First-principles data

Compound, Case, Method, Remark, Smallest bonded Zr–N distance [angstrom], Maximum Zr–N bond length [angstrom], Smallest bonded Zr–C distance [angstrom], Maximum Zr–C bond length [angstrom], Perpendicular height above the outermost heavy atom of the adsorbate-free substrate [angstrom]
α-cristobalite SiO2(101) with OSiMe3 and OH coverages of 2.4 and 2.4 nm⁻², "Zr atom (in a molecule with no bond to the surface; bonded to 3 N and 5 C) of intact adsorbed ZrCp(NMe2)3, coverage 0.61 per nm²", r2SCAN+rVV10, one of several forms of this termination, 2.07, 2.09, 2.51, 2.61, 2.1